DFT results

a single Pt adatom at a close-packed step of Pt(100) / transition-state theory on r²SCAN+rVV10 (remark: this method missed its lab check on barriers; the program warned about an electronic state) / interlayer mass-transport rate per path, hopping mechanism, downward, at 25 °C 1.7e-09 s⁻¹ / interlayer mass-transport rate per path, hopping mechanism, downward, at 100 °C 3e-05 s⁻¹ / interlayer mass-transport rate per path, hopping mechanism, downward, at 250 °C 2.1 s⁻¹ / interlayer mass-transport rate per path, hopping mechanism, downward, at 400 °C 1000 s⁻¹